Simulation summary

- molybdenum diselenide, isolated sheet, in-plane strain: +1%, biaxial: DFT-PBEsol lowest zone-center optical phonon frequency (negative if imaginary) 167.0 1/cm
- GeBi<sub>2</sub>Te<sub>4</sub>, isolated sheet, in-plane strain: +3%, biaxial: DFT-PBEsol lowest zone-center optical phonon frequency (negative if imaginary) 28.02 1/cm
- InAlO3 (space group C2/m): SevenNet-0 (machine-learned potential) lowest zone-center optical phonon frequency (negative if imaginary) -78.25 1/cm
- KMgSb (space group P4/nmm), (001) biaxial strain, ε = -3%: DFT (LDA) (remark: doubtful) lowest zone-center optical phonon frequency (negative if imaginary) 77.39 1/cm
- Sn<sub>2</sub>ZrTiO<sub>6</sub> (space group Amm2): DFT-PBE lowest zone-center optical phonon frequency (negative if imaginary) -74.76 1/cm, mean clamped-ion dielectric constant 6.107, static refractive index n(0) averaged over directions 2.471
- zirconium germanate (space group Cmmm), with the lattice vectors of TiGeO<sub>4</sub>: DFT-PBE lowest zone-center optical phonon frequency (negative if imaginary) -80.39 1/cm
- Ta<sub>2</sub>NbBiO<sub>10</sub> (space group Pm): PET-OMAD-S (machine-learned potential) lowest zone-center optical phonon frequency (negative if imaginary) -41.78 1/cm
- Pt<sub>2</sub>Al<sub>3</sub> (space group P-3m1): DFT-PBE lowest zone-center optical phonon frequency (negative if imaginary) 103.8 1/cm